Computed values

Compound  System  Method  Remark  ²H QCC (C_Q) [MHz]  Asymmetry ηQ of the quadrupole coupling tensor
low-density amorphous InGaZnO4 (5.53 g/cm³)  H atom (neighbours Zn at 1.59 Å (which has 2 O), Zn at 1.94 Å (2 O); nearest O at 2.79 and 2.85 Å) at an O vacancy holding one H (charge -1; as H on metal; the missing O was bonded to 1 Ga and 2 Zn; nearest metals Zn at 1.2 Å, Zn at 1.8 Å, Ga at 1.9 Å, Zn at 3.3 Å and Ga at 3.8 Å)  LAK on r2SCAN geometries  such values missed their lab check, which had only other elements; a learned potential made the glass; it may ionize in a larger cell; metals trap two of the electrons, and in HSE06 such forms are almost never as stable as charge +1  0.053  0.44
a-Ga-Zn-O (cation ratio Ga:Zn = 1:1)  H atom (neighbours Ga at 1.77 Å (which has 4 O), Ga at 1.77 Å (3 O); nearest O at 2.50 and 2.52 Å) at an O vacancy holding two H (charge +2; as one H on metal and a hydroxyl; the missing O was bonded to 2 Ga and 1 Zn; nearest metals Ga at 1.7 Å, Ga at 1.9 Å, Zn at 2.3 Å, Zn at 2.7 Å and Ga at 3.4 Å)  r²SCAN  such values missed their lab check, which had only other elements; a learned potential made the glass  0.071  0.11
amorphous indium gallium zinc oxide with an atomic ratio of In:Ga:Zn = 1:2:1  H atom (of a hydroxyl; nearest O at 0.985 and 1.76 Å; its O has Ga at 1.87 Å (which has 4 O), Zn at 2.10 Å (5 O)) at interstitial H (charge +1; as a hydroxyl; nearest metals Ga at 2.4 Å, Ga at 2.8 Å, Ga at 2.8 Å, Zn at 2.8 Å and Ga at 2.9 Å)  HSE06 on r2SCAN geometries  such values missed their lab check, which had only other elements; a learned potential made the glass; includes a lasting rearrangement of the glass  0.232  0.05
amorphous In-Ga-Zn oxide (In:Ga:Zn = 1:3:2)  H atom (neighbours Ga at 1.67 Å (which has 3 O), Ga at 1.74 Å (3 O); nearest O at 2.77 and 2.81 Å) at an O vacancy holding one H (charge +1; as H on metal; the missing O was bonded to 3 Ga; nearest metals Ga at 1.8 Å, Ga at 1.8 Å, Ga at 3.3 Å, Ga at 3.4 Å and Ga at 3.4 Å)  r²SCAN  such values missed their lab check, which had only other elements; a learned potential made the glass  0.088  0.13
amorphous In-Ga-Zn oxide (In:Ga:Zn = 1:1:4)  H atom (of a hydroxyl; nearest O at 0.987 and 1.90 Å; its O has Ga at 1.92 Å (which has 4 O), Zn at 2.11 Å (5 O), Zn at 2.19 Å (4 O)) at interstitial H (charge -1; as a hydroxyl; nearest metals Ga at 2.5 Å, Zn at 2.6 Å, Zn at 2.6 Å, Zn at 2.9 Å and Ga at 2.9 Å)  HSE06 on r2SCAN geometries  such values missed their lab check, which had only other elements; a learned potential made the glass; it may ionize in a larger cell; metals trap two of the electrons, and in HSE06 such forms are almost never as stable as charge +1  0.230  0.04
a-In-Ga-O (cation ratio In:Ga = 1:2)  H atom (neighbours Ga at 1.67 Å (which has 3 O), Ga at 1.69 Å (3 O); nearest O at 2.50 and 2.61 Å) at an O vacancy holding one H (charge +1; as H on metal; the missing O was bonded to 2 Ga; nearest metals Ga at 1.8 Å, Ga at 2.0 Å, Ga at 2.7 Å, In at 3.3 Å and In at 3.6 Å)  LAK on r2SCAN geometries  such values missed their lab check, which had only other elements; a learned potential made the glass  0.091  0.23
a-Ga-Zn-O (cation ratio Ga:Zn = 1:5)  H atom (of a hydroxyl; nearest O at 0.971 and 2.36 Å; its O has Ga at 1.91 Å (which has 4 O), Zn at 2.08 Å (4 O), Zn at 2.18 Å (5 O)) at interstitial H (charge -1; as a hydroxyl; nearest metals Ga at 2.4 Å, Zn at 2.6 Å, Zn at 2.7 Å, Zn at 2.8 Å and Zn at 2.8 Å)  HSE06 on r2SCAN geometries  such values missed their lab check, which had only other elements; a learned potential made the glass; metals trap two of the electrons, and in HSE06 such forms are almost never as stable as charge +1; includes a lasting rearrangement of the glass  0.283  0.07
amorphous In-Zn oxide (In:Zn = 5:1)  H atom (neighbours Zn at 1.70 Å (which has 3 O), In at 1.90 Å (5 O), In at 2.26 Å (5 O); nearest O at 2.35 and 2.39 Å) at interstitial H (charge -1; as H on metal; nearest metals Zn at 1.7 Å, In at 1.9 Å, In at 2.3 Å, In at 3.1 Å and In at 3.4 Å)  r²SCAN  such values missed their lab check, which had only other elements; a learned potential made the glass; usually not the lowest form at this charge  -0.045  0.82
amorphous Ga-Zn oxide (Ga:Zn = 5:1)  H atom (of a hydroxyl; nearest O at 0.971 and 2.05 Å; its O has Ga at 1.91 Å (which has 5 O), Ga at 1.91 Å (6 O)) at interstitial H (charge +1; as a hydroxyl; nearest metals Ga at 2.3 Å, Ga at 2.4 Å, Ga at 2.7 Å, Ga at 2.9 Å and Ga at 3.1 Å)  r²SCAN  such values missed their lab check, which had only other elements; a learned potential made the glass  0.272  0.10
amorphous indium gallium zinc oxide with an atomic ratio of In:Ga:Zn = 1:3:6  H atom (neighbours Ga at 1.64 Å (which has 3 O), Zn at 2.00 Å (3 O); nearest O at 2.72 and 2.80 Å) at an O vacancy holding one H (charge -1; as H on metal; the missing O was bonded to 1 Ga and 2 Zn; nearest metals Ga at 1.8 Å, Zn at 1.9 Å, Zn at 2.5 Å, Ga at 2.9 Å and Zn at 3.4 Å)  HSE06 on r2SCAN geometries  such values missed their lab check, which had only other elements; a learned potential made the glass; it may ionize in a larger cell; metals trap two of the electrons, and in HSE06 such forms are almost never as stable as charge +1  0.070  0.10
amorphous indium gallium zinc oxide with an atomic ratio of In:Ga:Zn = 5:1:6  H atom (of a hydroxyl; nearest O at 1.007 and 1.60 Å; its O has Zn at 1.98 Å (which has 4 O), Zn at 2.00 Å (4 O), In at 2.20 Å (5 O)) at interstitial H (charge +1; as a hydroxyl; nearest metals Zn at 2.4 Å, Zn at 2.4 Å, In at 2.6 Å, Ga at 2.7 Å and In at 2.9 Å)  LAK on r2SCAN geometries  such values missed their lab check, which had only other elements; a learned potential made the glass  0.172  0.05
a-In-Ga-O (cation ratio In:Ga = 2:1)  H atom (of a hydroxyl; nearest O at 0.986 and 1.98 Å; its O has In at 2.15 Å (which has 5 O), In at 2.20 Å (6 O), In at 2.25 Å (6 O)) at interstitial H (charge +1; as a hydroxyl; nearest metals In at 2.5 Å, In at 2.7 Å, Ga at 2.7 Å, In at 2.7 Å and In at 2.9 Å)  HSE06 on r2SCAN geometries  such values missed their lab check, which had only other elements; a learned potential made the glass  0.231  0.06